1. NbWS<sub>4</sub> (space group Cm, monoclinic), -3% uniaxial strain along [010]: r2SCAN+D3(BJ) near-Fermi-level density of states (DOS, window half-width ≈ 0.2 eV) 0.439 states/eV per atom, E(ε) − E(0) 12.00 meV atom⁻¹, longitudinal stress in uniaxial tension (+) or compression (−) -6.935 GPa
2. TaSi<sub>4</sub>C<sub>5</sub> (space group R3m, rhombohedral): PBEsol near-Fermi-level density of states (DOS, window half-width ≈ 0.2 eV) 0.274 states/eV per atom
3. Sn<sub>2</sub>CGe (space group R3m, rhombohedral): PBEsol near-Fermi-level density of states (DOS, window half-width ≈ 0.2 eV) 0.194 states/eV per atom, Fermi velocity averaged over the Fermi surface 4.361 10⁵ m/s
4. AgGaSSe, 2D sheet, on the lattice of InGaSSe: BLYP near-Fermi-level density of states (DOS, window half-width ≈ 0.2 eV) 0.731 states/eV per atom
5. L10 titanium aluminide, -1.2% biaxial strain in the (100) plane: PBE near-Fermi-level density of states (DOS, window half-width ≈ 0.2 eV) 0.894 states/eV per atom, Fermi velocity averaged over the Fermi surface 3.729 10⁵ m/s, E(ε) − E(0) 3.594 meV atom⁻¹, average in-plane normal stress (+ tensile, − compressive) -2.566 GPa
6. zinc germanium nitride (space group P-6m2, hexagonal): PBE+D3(BJ) near-Fermi-level density of states (DOS, window half-width ≈ 0.2 eV) 0.368 states/eV per atom, Fermi velocity averaged over the Fermi surface 3.278 10⁵ m/s
7. MoPdGe (space group P4/nmm): r2SCAN near-Fermi-level density of states (DOS, window half-width ≈ 0.2 eV) 0.606 states/eV per atom
8. HfAu<sub>2</sub> (space group I4/mmm, tetragonal): PBE near-Fermi-level density of states (DOS, window half-width ≈ 0.2 eV) 0.481 states/eV per atom, Fermi velocity averaged over the Fermi surface 3.049 10⁵ m/s
9. Ti2MoNbRu4 (space group Pmmm): PBE near-Fermi-level density of states (DOS, window half-width ≈ 0.2 eV) 0.883 states/eV per atom, Hill-averaged shear modulus G<sub>H</sub> 90.64 GPa, Hill Young's modulus E<sub>H</sub> 240.9 GPa
10. ordered Si<sub>0.5</sub>Sn<sub>0.5</sub> (space group Fm-3m, cubic): PBEsol near-Fermi-level density of states (DOS, window half-width ≈ 0.2 eV) 0.519 states/eV per atom, Fermi velocity averaged over the Fermi surface 12.89 10⁵ m/s, Hill-averaged shear modulus G<sub>H</sub> 23.36 GPa, Hill Young's modulus E<sub>H</sub> 63.49 GPa, energy per atom referenced to the R-3m structure 44.73 meV atom⁻¹, Poisson's ratio (Hill) 0.359
11. B2 HfCo (space group Pm-3m, cubic): PBE (remark: not the ground state; doubtful) near-Fermi-level density of states (DOS, window half-width ≈ 0.2 eV) 0.522 states/eV per atom, spin polarization around the Fermi energy 51.98 %, largest atomic spin magnetic moment 1.176 μ_B
12. Pb<sub>2</sub>SnNbO<sub>6</sub> (space group P4/mmm, tetragonal): LDA near-Fermi-level density of states (DOS, window half-width ≈ 0.2 eV) 0.368 states/eV per atom